- TiTaSi2 in P-6m2, (010) surface, 7.3 Å film: PBEsol work function 3.60 eV
- W2Mo in I4/mmm, (001) surface, 4.7 Å film: optB88-vdW work function 4.50 eV
- AgCuIn4 in I422, (100) surface, 10.2 Å film: PBEsol work function 4.04 eV
- CuPt-ordered In₀.₅Ga₀.₅Sb (112̄0) surface in No. 160, slab thickness = 6.7 Å: PBEsol work function 4.61 eV